Calculated properties

formula & symmetry & system & method & remark & result & experiment \\
\hline
amorphous SiO2 with 4.1 OH per nm² & - & reaction MoF6 → MoF5* + F* at a full inhibitor layer of butylphosphonic acid (bound by BuPO3H2 + OH* → PC4H10O3* + H2O; 3.4 per nm²), less one molecule per cell,, 1.45 nm² cell, gas at 10 Pa & transition-state theory on rev-vdW-DF2//r²SCAN+rVV10 & not checked against measurements; an unconfirmed saddle; one patch of a glass that a learned potential made; the product can fall back, so it assumes a further step that takes 1 s; the slab has a lower form; with estimated vibrations & log10 of net reaction events per site per second at 250 °C, disregarding competing reactions -15.1; log10 of net reaction events per site per second at 400 °C, disregarding competing reactions -14.9; log10 of net reaction events per site per second at 550 °C, disregarding competing reactions -14.7 & - \\
zinc-blende CdTe & F-43m & Au on Cd's site & r²SCAN+rVV10 with HSE06 band edges + a polaron self-interaction correction & spin-orbit coupling matters here, and is left out; less sure for a partly filled d or f shell; may be too deep; this method missed its lab check & acceptor level (0/-1) above E$_v$ 0.56 eV; acceptor level (0/-1) below E$_c$ 1.01 eV & CdTe (F-43m): defect level above the valence band = 263 meV (for Au, acceptor, substitutional on Cd site, photoluminescence), defect level above the valence band = 263 meV (for Au, acceptor on Cd site, 1s3/2 ground state) \\
bare TiN(100) & - & butyl(dimethylamino)dimethylsilane adsorbed, 1.16 nm² cell, gas at 10 Pa & transition-state theory on rev-vdW-DF2//r²SCAN+rVV10 & not checked against measurements; crowded by its periodic images & base-10 logarithm of the equilibrium fractional coverage of the intact adsorbate at 250 °C, without reactions -5.1 & - \\
SiGe:B (F-43m, [B] = 1.5×10²¹ cm⁻³, 6.25% of the Ge sublattice) & - & chemically ordered alloy, periodic neutral impurities, r2SCAN lattice of the undoped host, spin-orbit coupling neglected & TASK on r²SCAN geometries & not checked against measurements & E$_{VBM}$ − E$_F$ (pristine host, rigid bands, equal hole concentration) 0.501 eV; electronic density of states at E$_F$ from the undoped band structure, held rigid with the same number of valence band holes 5e+21 per eV per cm³ & - \\
clean (110) surface of molybdenum & - & reaction HfCl4 → HfCl3* + Cl* at a full inhibitor layer of butylphosphonic acid (bound by BuPO3H2 → PC4H10O3* + ½ H2; 5.9 per nm²), 10 Pa gas pressure, 1.54 nm² cell & transition-state theory on r²SCAN+rVV10 & not checked against measurements; a higher saddle may lie on the way; a product has no bond to the surface, and might desorb; an inhibitor lifts off the surface, over an unknown barrier; from a constrained structure, not a true saddle; includes a rearrangement of the surface; the inhibitors move aside, over an unknown barrier; the product can fall back, so it assumes a further step that takes 1 s; the top may be a constrained point on the way into the layer; with estimated vibrations & log10 of net reaction events per site per second at 150 °C, disregarding competing reactions -14.1; log10 of net reaction events per site per second at 250 °C, disregarding competing reactions -12.4; log10 of net reaction events per site per second at 350 °C, disregarding competing reactions -12.5 & - \\
monoclinic InGaZnO$_4$ & P2/m, #10 & aluminum–oxygen complex (Al$_{Ga}$–O$_{i}$), Ga and Zn ordered in rows, charge +2, C1 symmetry, local vibrational mode: the 3rd highest of 5, an asymmetric O-O-O stretch & r2SCAN & - & fraction of the mode's kinetic energy localized on the defect's O atom 0.51; modal KE fraction (O neighbor, 1.48 Å from defect O) 0.21; modal KE fraction (O neighbor, 1.44 Å from defect O) 0.20 & - \\
[Mn(NH$_3$)$_4$(H$_2$O)$_2$]²⁺(aq) + NH$_3$(aq) ⇌ [Mn(NH$_3$)$_5$(H$_2$O)]²⁺(aq) + H$_2$O & - & - & ωB97M-V/SMD//B3LYP-D4 with no outer waters & this method missed its lab check; the method's mean absolute error on like measurements is 8.1 log units & log10 of the stability constant at 25 °C 2.4; standard Gibbs free energy change for the reaction at 25 °C -13.4 kJ mol⁻¹ & - \\
chlorinated m-HfO$_2$(-111) with 9.2 Cl/nm² & - & top Hf atom (originally bonded to 4 O and 3 Cl) carrying 1 Me2amd (the surface has 1 Cl fewer; Me2amd = N,N'-dimethylacetamidinate), cell area 1.31 nm² & r²SCAN+rVV10 & includes the strain of a crowded layer & QTAIM charge of the Hf atom 2.54 e; summed ligand Bader charge -0.46 e; outward movement of the Hf atom 2.75 Å; d$_{min}$(Hf–surface) 2.06 Å; number of surface atoms still bonded to the Hf atom 3 & - \\
gas-phase reaction Si(CH3)3(NHSi(CH3)3) + SiH3NHSiH3 → Si(CH3)3(N(SiH3)2) + Si(CH3)3(NH2) & - & second reactant: a molecular model of an imide bridge; surface modeled: silicon nitride & ωB97M-V//ωB97X-D3(BJ) & not checked against measurements & activation enthalpy at 298 K relative to the separated reactants on the singlet surface 132.6 kJ mol⁻¹ & - \\
(11-24)[1-100] STGB in hcp Os & - & - & r2SCAN & not checked against measurements & W$_{sep}$ 5.92 J/m² & - \\
2×1-reconstructed Si(001) with rebonded SB steps, otherwise Cl-terminated & - & reaction Br* + H* → HBr(g) (recombinative desorption) at two neighbouring rebonded atoms at a step's foot (Si-Br and Ge-H), surface supercell of 4.73 nm² & transition-state theory on RPBE//r²SCAN+rVV10 & r2SCAN+rVV10 missed its lab check on barriers; the products lie above the transition state; the saddle may be that of another motion & log10(k/s⁻¹) at 400 °C -1.4; log10(k/s⁻¹) at 600 °C 2.2; log10(k/s⁻¹) at 800 °C 4.4; log10(k/s⁻¹) at 1000 °C 5.9 & - \\
Ru(0001)-(2×2) with 0.25 ML of O in hcp sites & - & C atom (bonded to 2 O and C) of intact adsorbed acetic acid, at a coverage of 0.99/nm² & r²SCAN ΔSCF on r²SCAN+rVV10 geometries & - & binding energy E$_b$ of the carbon 1s level with respect to the Fermi energy after calibration to one experimental line 287.69 eV & - \\